Computed values

1. ZrIr2In [P4/mmm]: HSE (remark: doubtful) mean Fermi velocity 7.250 10⁵ m/s
2. L12 Ni₃Ge, biaxially strained by -4.5% in the (111) plane, cell otherwise fixed: HSE mean Fermi velocity 2.108 10⁵ m/s, energy relative to the unstrained cell 81.94 meV/atom, mean in-plane stress, positive in tension -30.13 GPa
3. La2YGa [P4/mmm], on the lattice of La2YSn: GGA-PBEsol mean Fermi velocity 2.794 10⁵ m/s, Drude plasma energy (mean over directions) 3.579 eV, Drude plasma energy (in the basal plane) 3.589 eV, Drude plasma energy (along c) 3.558 eV, resistivity times mean free path, ρλ (mean over directions) 14.45 10⁻¹⁶ Ω m², resistivity times mean free path, ρλ (in the basal plane) 14.72 10⁻¹⁶ Ω m²
4. Hf2ZnN [R-3m], +2.4% biaxial strain in the (0001) plane, other dimensions held: r2SCAN+D3(BJ)-ATM (remark: doubtful) mean Fermi velocity 5.017 10⁵ m/s
5. cubic intermetallic RhIn₂ [Fm3̄m]: GGA-PBEsol mean Fermi velocity 8.492 10⁵ m/s, shear modulus (Hill average) 31.54 GPa, Young's modulus (Hill average) 86.26 GPa, Drude plasma energy (mean over directions) 7.125 eV, resistivity times mean free path, ρλ (mean over directions) 8.916 10⁻¹⁶ Ω m², energy relative to the I4/mcm structure 52.93 meV/atom
6. Ba2SrCa [Cmmm]: DFT-LDA (remark: doubtful) mean Fermi velocity 2.878 10⁵ m/s
7. MoNi2Ga [P4/mmm], on the lattice of MoNi2Al: DFT-LDA (remark: doubtful) mean Fermi velocity 3.557 10⁵ m/s
8. monoclinic intermetallic Zn₃Al [C2/m], (010) biaxial strain, ε = +2%: DFT-LDA (remark: doubtful) mean Fermi velocity 13.37 10⁵ m/s, energy relative to the unstrained cell 4.621 meV/atom
9. hexagonal close-packed Ni: WC+SOC (remark: doubtful) mean Fermi velocity 1.981 10⁵ m/s
10. cubic intermetallic YZrLi₂ [Fm3̄m], lattice fixed to that of YZrZn₂: GGA-PBEsol (remark: doubtful) mean Fermi velocity 2.384 10⁵ m/s
11. rhombohedral molybdenum sulfide MoS₂ [R3̄m], lattice fixed to that of HfS₂: rVV10 mean Fermi velocity 1.864 10⁵ m/s, spin polarisation near the Fermi level 71.10 %
12. monoclinic intermetallic AuPb [P2₁/m]: HSE12s (remark: doubtful) mean Fermi velocity 11.08 10⁵ m/s